Crystal & System & Method & Remark & Result \\
\hline
amorphous Ga-Zn oxide (Ga:Zn = 2:1) & O atom (bonded to 1 Ga and 2 Zn at 1.82 to 1.96 Å), defect-free, quenched sample 2 & HSE06 on r2SCAN geometries & such values missed their lab check; a learned potential made the glass & quadrupole coupling C_Q of ¹⁷O 6.19 MHz \\
2×1-reconstructed Si(100) slab with both atoms of every dimer singly H-terminated & Cl atom (in Cl3Zr; bonded to Zr; one of 3 alike) of the adsorbed product of the step Si-H* + ZrCl4 → Si-ZrCl3* + HCl, adsorbed at a surface density of 0.85 × 10¹⁴ per cm² & r2SCAN+rVV10 & the product may have lower forms & bond length Cl-Zr 2.33 Å; height above the adsorbate-free surface's top heavy atom 3.0 Å \\
the reaction Cu(CH3C(O)CHC(CH2)O)(acac)* → Cu(acac)* + CH3C(O)CHC(CH2)O* on Al-terminated θ-CuAl2(001) & acac: acetylacetonate & rev-vdW-DF2 & - & Cu-O distance in the transition state (breaking bond) 3.16 Å; magnitude of the transition state's imaginary frequency (rigid slab) 160 cm-1; net Bader charge on the adsorbate in the transition state -5.09 e; zero-point correction to the forward barrier -0.02 eV \\
baddeleyite-type HfO$_2$ & C$_\text{O}$-C$_\text{O}$ complex, lowest-energy structure taken separately for each charge & DD-r2SCAN & not checked against measurements & relaxation volume (charge +2, Fermi level at the valence band top) 2.5 Å³; relaxation volume (charge +2, Fermi level at the conduction band bottom) 5.0 Å³; slope of the formation energy with tensile biaxial strain in the (001) plane (charge +2, Fermi level at the valence band top) -84 meV/%; slope of the formation energy with tensile strain under uniaxial stress along [100] (charge +2, Fermi level at the valence band top) -4 meV/% \\